DFT results

crystal	system	functional	remark	∠(Cl–Nb–N)_max [degrees]
gaseous NbCl4(NHtBu)⁺	doublet, cation of: (tert-butylamido)tetrachloroniobium	ωB97X-D3(BJ)	the ion is at best metastable	130